{"compound": "clean Cu(111) surface", "system": "surface Cu atom (bonded to 9 Cu, and to C of the adsorbate; 0.1 Å above the adsorbate-free surface's top heavy atom; one of 3 alike) beside reacted ZnEt2 (split into C2H5Zn (on Cu) and C2H5 (on Cu)), θ = 0.67 nm⁻²", "method": "r2SCAN ΔSCF on r2SCAN+rVV10 geometries", "remark": "its lab check passed, but had no case like this; other products may be lower", "Cu 2p3/2 binding energy (referenced to the Fermi level, calibrated to one measured line) [eV]": 932.63, "Cu 2p3/2 CLS relative to the substrate component [eV]": -0.18, "initial-state component of the Cu 2p3/2 binding energy shift with respect to the substrate line [eV]": -0.20, "relaxation contribution to the Cu 2p3/2 chemical shift with respect to the substrate peak [eV]": 0.02}